compound; space group; functional; result
Zr4LaN6; Cmcm, no. 63; DFT-r2SCAN; "La 5d PDOS at EF (states/eV/La atom) 0.10; La 4f PDOS at EF (states/eV/La atom) 0.037; Zr 4d PDOS at EF (states/eV/Zr atom) 0.21; N 2p PDOS at EF (states/eV/N atom) 0.031"
CaPd12Sn3; P4/mmm; DFT-r2SCAN; "Ca 3d PDOS at EF (states/eV/Ca atom) 0.17; Pd 4d PDOS at EF (states/eV/Pd atom) 0.39; Sn 5s PDOS at EF (states/eV/Sn atom) 0.057; Sn 5p PDOS at EF (states/eV/Sn atom) 0.14"
SnZnAg5; P4/mmm, no. 123; DFT-r2SCAN; "Ag 4d PDOS at EF (states/eV/Ag atom) 0.056; Zn 3d PDOS at EF (states/eV/Zn atom) 0.006; Sn 5s PDOS at EF (states/eV/Sn atom) 0.075; Sn 5p PDOS at EF (states/eV/Sn atom) 0.74"
ZrInCuTe2Se; Cmcm, no. 63; r2SCAN+rVV10; Se 4p PDOS at EF (states/eV/Se atom) 0.004
Rh9CoV2; P4/mmm, no. 123; DFT-r2SCAN; "V 3d PDOS at EF (states/eV/V atom) 0.61; Co 3d PDOS at EF (states/eV/Co atom) 1.03; Rh 4d PDOS at EF (states/eV/Rh atom) 0.61"
Al4Ni5Fe; P4/mmm, no. 123; DFT-r2SCAN; "Fe 3d PDOS at EF (states/eV/Fe atom) 0.82; Ni 3d PDOS at EF (states/eV/Ni atom) 0.53; Al 3p PDOS at EF (states/eV/Al atom) 0.24"
Rh5Te8; P-3m1, no. 164; DFT-r2SCAN; "Rh 4d PDOS at EF (states/eV/Rh atom) 0.84; Te 5s PDOS at EF (states/eV/Te atom) 0.037; Te 5p PDOS at EF (states/eV/Te atom) 0.55"
Sn3RuCo2Sc3; P-62m, no. 189; DFT-r2SCAN; "Sc 3d PDOS at EF (states/eV/Sc atom) 0.51; Co 3d PDOS at EF (states/eV/Co atom) 0.77; Ru 4d PDOS at EF (states/eV/Ru atom) 0.65; Sn 5s PDOS at EF (states/eV/Sn atom) 0.012; Sn 5p PDOS at EF (states/eV/Sn atom) 0.30"
GaTi2C; R-3m, no. 166; DFT-r2SCAN; "Ti 3d PDOS at EF (states/eV/Ti atom) 0.48; Ga 4s PDOS at EF (states/eV/Ga atom) 0.020; Ga 4p PDOS at EF (states/eV/Ga atom) 0.18; C 2p PDOS at EF (states/eV/C atom) 0.038"
PtAgTe4; P2/m, no. 10; r2SCAN+rVV10; "Ag 4d PDOS at EF (states/eV/Ag atom) 0.16; Pt 5d PDOS at EF (states/eV/Pt atom) 0.23; Te 5s PDOS at EF (states/eV/Te atom) 0.019; Te 5p PDOS at EF (states/eV/Te atom) 0.47"
CaNiRhAs2; P4/nmm; DFT-r2SCAN; "Ca 3d PDOS at EF (states/eV/Ca atom) 0.32; Ni 3d PDOS at EF (states/eV/Ni atom) 0.60; Rh 4d PDOS at EF (states/eV/Rh atom) 0.97; As 4s PDOS at EF (states/eV/As atom) 0.065; As 4p PDOS at EF (states/eV/As atom) 0.45"
Ta6RuRh5; Immm; DFT-r2SCAN; "Ta 5d PDOS at EF (states/eV/Ta atom) 0.92; Ru 4d PDOS at EF (states/eV/Ru atom) 0.47; Rh 4d PDOS at EF (states/eV/Rh atom) 0.42"